Calculations on CuZn3 [P6_3/mmc] with r2SCAN meta-GGA yield an energy of formation of -0.09 eV per atom. In the lab, CuZn3 (phase not stated) shows a formation enthalpy of -30.1 kJ/mol (298 K).
With r2SCAN meta-GGA, we obtain for the MgHf4N5 (101) surface [C2/m] a surface energy of 1.60 J/m².
With G0W0@r²SCAN, with the vacuum from r²SCAN, we obtain for the (101) surface of ZrGeO4 [I41/a] (remark: about 1.4 eV more on a face of like energy) an ionisation energy by G0W0 of 8.00 eV and an electron affinity by G0W0 of 1.66 eV.
Calculations on HgZnSeS [R3m] with HSE06 hybrid DFT yield a calculated band gap of 1.17 eV.
Calculations on KHoTe2 [R-3m] with r²SCAN+rVV10 yield a bulk modulus of 33 GPa.
Calculations on the Mg16ZrTi7O32 (20-1) surface [C2] with r2SCAN meta-GGA yield a surface energy of 1.64 J/m².
Calculations on K2CuVTe4 [Fddd] with r2SCAN meta-GGA yield a bulk modulus of 18 GPa.
With r2SCAN meta-GGA, we obtain for 1T-TiTe2 [P-3m1] a shear modulus of 15 GPa and a Young's modulus of 36 GPa.
With r²SCAN+rVV10, we obtain for Mg3HgS4 [P-43m] an elongation of the equilibrium shape of 1, a flatness of the equilibrium shape of 1, a mean surface energy of the equilibrium shape of 0.68 J/m², a formation energy of a 5 nm particle of -1.149 eV per atom and a sphericity of the equilibrium shape of 0.92.
Calculations on Ho5Os2Te2 [Cmcm] with r2SCAN meta-GGA yield a shear modulus of 19 GPa and a Young's modulus of 47 GPa.
Calculations on the Ag2CdGeTe3Se (010) surface [Cm] with r2SCAN meta-GGA (remark: perhaps lowered by a distortion) yield a surface energy of 0.36 J/m².
With r2SCAN meta-GGA, we obtain for CsAg3Se2 [C2/m] a mean surface energy of the equilibrium shape of 0.29 J/m², a share of the equilibrium shape on its main form of face of 27 %, a flatness of the equilibrium shape of 1.01, an elongation of the equilibrium shape of 1.24, a sphericity of the equilibrium shape of 0.91 and a formation energy of a 5 nm particle of -0.476 eV per atom.
With band alignment in G0W0 (on r²SCAN's bands), we obtain for the NaCaBr3 (10-10) surface [R-3] (atoms: as cut) an ionisation energy by G0W0 of 7.75 eV and an electron affinity by G0W0 of 0.31 eV.
With r²SCAN+rVV10, we obtain for ScAlCO [R-3m] a density-of-states mass of the electrons of 1.56 mₑ, a density-of-states mass of the holes of 1.70 mₑ, an electrons' least distance to the next band, among the states near their edge of 0.49 eV, an electron mass in the lightest direction of 0.38 mₑ, an electron mass in the heaviest direction of 1.59 mₑ and a distance from the electrons' edge to the other spin's of 0.00 eV.
With HSE06 hybrid DFT, we obtain for Ba2Ti3Nb4O18 [P2_1/c] a calculated least direct gap of 4.43 eV.
Calculations on the (001) surface of SrSiO3 [P212121] with r2SCAN meta-GGA yield a semilocal electron affinity of 0.59 eV and a semilocal ionisation energy of 6.03 eV.
Calculations on MgGeBr4 [P2/m] with r²SCAN+rVV10 yield a volume of 27.9 Å³ per atom.
Calculations on the HfTiAs (112) surface [I4/mmm] with the study of adsorption in HSE06+D4 (starting from r²SCAN's structures) yield an adsorption energy of H by HSE06+D4 of -1.59 eV, an adsorption energy of N by HSE06+D4 of -2.91 eV and an adsorption energy of H less that of N by HSE06+D4 of 1.32 eV.
With the study of a defect (r²SCAN+rVV10, against HSE06's band edges), we obtain for a P-on-Te substitution in As2Te2Se [R-3m] a defect's formation energy in mid-gap, under the growth that favours it of 0.33 eV.
Calculations on the (1-10) surface of LaMo6Se4S4 [P1] with r2SCAN meta-GGA yield a surface energy of 0.57 J/m².
With r²SCAN+rVV10, we obtain for the Nd3NS3 (100) surface [Pnma] (remark: 4f levels left out) an ionization potential of 5.04 eV.
With r²SCAN+rVV10, we obtain for Sr2Ca2P2O [I4/mmm] a volume of 23.2 Å³ per atom.
With r²SCAN+U, we obtain for HgCo15(CO3)16 [R-3] a calculated band gap with spin-orbit coupling of 3.09 eV.
With r2SCAN meta-GGA, we obtain for Sr5Ge3 [I4/mcm] a net moment of 0.00 μB per atom.